* solid Os(C8H10O)(acac)2 (C8H10O has SMILES C1=CC2CC=CC(C1)O2), molecular crystal, space group P-1, 2 formula units per primitive cell, hypothetical packing copied from the Ru analogue: rev-vdW-DF2 (remark: this method missed its lab check on differences between like compounds) ΔZPVE (solid → vapor) -5.6 kJ mol⁻¹